First-principles data

Crystal	Symmetry	Theory	Result
Sc<sub>5</sub>TiP<sub>6</sub> (scandium titanium phosphide)	C2/m	r²SCAN	single-crystal elastic constant C11 203 GPa; single-crystal elastic constant C12 54.6 GPa; single-crystal elastic constant C13 68.1 GPa; single-crystal elastic constant C22 204 GPa; single-crystal elastic constant C23 68.3 GPa; single-crystal elastic constant C33 190 GPa
Li<sub>2</sub>B<sub>2</sub>Se<sub>5</sub>	C2/c	r²SCAN	single-crystal elastic constant C46 12.6 GPa
intermetallic Mg<sub>6</sub>AgGa<sub>5</sub>	Cmmm	r²SCAN	single-crystal elastic constant C11 91.8 GPa; single-crystal elastic constant C12 27.3 GPa; single-crystal elastic constant C13 47.1 GPa; single-crystal elastic constant C22 92.2 GPa; single-crystal elastic constant C23 48.2 GPa; single-crystal elastic constant C33 89.4 GPa
Cr<sub>8</sub>O<sub>21</sub> (chromium oxide)	P-1	r2SCAN+U	single-crystal elastic constant C45 1.3 GPa; single-crystal elastic constant C46 -0.2 GPa; single-crystal elastic constant C56 -0.8 GPa
CoCsC<sub>4</sub>O<sub>4</sub>	I-4	r²SCAN	single-crystal elastic constant C16 0.1 GPa
LaMn<sub>6</sub>GaGe<sub>5</sub> (lanthanum manganese gallium germanide)	Amm2	r²SCAN	single-crystal elastic constant C11 240 GPa; single-crystal elastic constant C12 42.9 GPa; single-crystal elastic constant C13 37.7 GPa; single-crystal elastic constant C22 128 GPa; single-crystal elastic constant C23 25.6 GPa; single-crystal elastic constant C33 121 GPa
Mn3B2	P4/mbm	r²SCAN	single-crystal elastic constant C11 469 GPa; single-crystal elastic constant C12 128 GPa; single-crystal elastic constant C13 167 GPa; single-crystal elastic constant C33 375 GPa; single-crystal elastic constant C44 219 GPa; single-crystal elastic constant C66 169 GPa
BaNi4As2	R-3m	r²SCAN	single-crystal elastic constant C11 194 GPa; single-crystal elastic constant C12 96.0 GPa; single-crystal elastic constant C13 59.4 GPa; single-crystal elastic constant C33 166 GPa; single-crystal elastic constant C44 45.3 GPa; single-crystal elastic constant C14 44.9 GPa